Calculated properties

With transition-state theory on optB88-vdW//r2SCAN+rVV10, we obtain for the reaction [C6H6N]* + Ru(EtCp)2 → EtCp* + [C6H6N]Ru(EtCp) (Ru(EtCp)2 = bis(ethylcyclopentadienyl)ruthenium) at a full inhibitor layer of aniline (bound by aniline + OH* → C6H6N* + H2O; 3.6 per nm²), less one molecule per cell, on (0001) surface of wurtzite CoO bearing 5.7 bridging OH groups per square nanometre, representing cobalt native oxide (1.40 nm² supercell, gas pressure 10 Pa) (remark: not checked against measurements; from a constrained structure, not a true saddle; this method nearly closes the oxide's gap; with estimated vibrations) a log10 of the net rate per site in s⁻¹, ignoring competing reactions (150 °C) of -27.3, a log10 of the net rate per site in s⁻¹, ignoring competing reactions (250 °C) of -20.7 and a log10 of the net rate per site in s⁻¹, ignoring competing reactions (350 °C) of -16.9.
Calculations on the reaction O-H* + Ru(C6H6)(chd) → O-Ru(C6H6)(chd·H)* (Ru(C6H6)(chd) = (benzene)(1,3-cyclohexadiene)ruthenium) on hydroxylated m-ZrO2(-111) with 4.5 × 10¹⁴ bridging OH/cm² (surface cell area 1.33 nm²) with rev-vdW-DF2//r2SCAN+rVV10 (remark: r2SCAN+rVV10 missed its lab check on barriers; a lower path may exist; the saddle may be that of another motion) yield an activation barrier (from the adsorbed state) of 1.14 eV and a transition-state energy (relative to the separated reactants) of 0.36 eV.
Calculations on the reaction HfI4 → HfI3* + I* at a full inhibitor layer of aniline (bound by aniline → C6H6N* + ½ H2; 2.7 per nm²), less one molecule per cell, on clean W(110) surface (surface cell area 1.48 nm²) with rev-vdW-DF2//r2SCAN+rVV10 (remark: not checked against measurements; other bonds change too) yield a reaction energy (from the separated reactants to the adsorbed products) of -3.05 eV.
With transition-state theory on optB88-vdW//r2SCAN+rVV10, we obtain for the reaction O-H* + HfCl4 → O-HfCl3* + HCl at a full inhibitor layer of (dimethylamino)trimethylsilane (bound by SiMe3(NMe2) + H* → SiC3H9* + C2H7N; 3.1 per nm²), less one molecule per cell, on monoclinic HfO2(-111) hydroxylated to 2.3 OH/nm² at terminal sites and 2.3 OH/nm² at bridging sites (1.31 nm² supercell, gas pressure 10 Pa) (remark: not checked against measurements; from a constrained structure, not a true saddle; the reference layer relaxed to a lower form; with estimated vibrations) a log10 of the net rate per site in s⁻¹, ignoring competing reactions (150 °C) of -2.3, a log10 of the net rate per site in s⁻¹, ignoring competing reactions (250 °C) of 0.8 and a log10 of the net rate per site in s⁻¹, ignoring competing reactions (350 °C) of 2.8.
Calculations on the reaction Ge-H* + PH2(tBu) → Ge-PH(tBu)* + H2 (PH2(tBu) = (tert-butyl)phosphine) on 2×1-reconstructed Ge(100) with both atoms of each dimer terminated by one H apiece (1.28 nm² supercell, gas pressure 10 Pa) with transition-state theory on r2SCAN+rVV10 (remark: this method missed its lab check on sticking probabilities; with estimated vibrations) yield a Arrhenius activation energy of the reaction from the adsorbed state (250 °C) of 1.78 eV, a log10 of the prefactor of the reaction from the adsorbed state in s⁻¹ (250 °C) of 11.9, a log10 of the rate constant of the reaction from the adsorbed state in s⁻¹ (250 °C) of -5.2, a log10 of the reverse rate constant in s⁻¹ (250 °C) of -6.2 and a log10 of the reaction probability per collision (250 °C) of -19.2.
With transition-state theory on rev-vdW-DF2//r2SCAN+rVV10, we obtain for tricarbonyl(trimethylenemethane)ruthenium adsorbed on a full inhibitor layer of HCOOH (bound by HCOOH → CHO2* + ½ H2; 6.7 per nm²) on bare Cu(111) (1.48 nm² cell, gas at 10 Pa) (remark: not checked against measurements; with estimated vibrations) a log10 of the equilibrium fractional coverage by the intact molecule, ignoring reactions (250 °C) of -10.3.
With rev-vdW-DF2//r2SCAN+rVV10, we obtain for the reaction O-[C3H9Si]* + Ni(dmap)2 → O-Ni(dmap)* + [C3H9Si]dmap (Ni(dmap)2 = bis(1-dimethylamino-2-propoxo)nickel) at a full inhibitor layer of (dimethylamino)trimethylsilane (bound by SiMe3(NMe2) + H* → SiC3H9* + C2H7N; 2.8 per nm²) on a-SiO2 slab with 4.1 surface OH per nm² (surface cell area 1.45 nm²) (remark: not checked against measurements; a higher saddle may lie on the way; one patch of a glass that a learned potential made; the slab has a lower form) a transition-state energy (relative to the separated reactants) of 2.38 eV.
With transition-state theory on rev-vdW-DF2//r2SCAN+rVV10, we obtain for the reaction C2H5S* → C2H4 + S* + H* at a full inhibitor layer of ethanethiol (bound by EtSH → C2H5S* + ½ H2; 5.0 per nm²) on clean TiN(100) surface (surface cell area 1.78 nm²) (remark: r2SCAN+rVV10 missed its lab check on layers' densities and losses; with estimated vibrations) a log10 of the rate constant of the forward reaction in s⁻¹ (250 °C) of -8.1.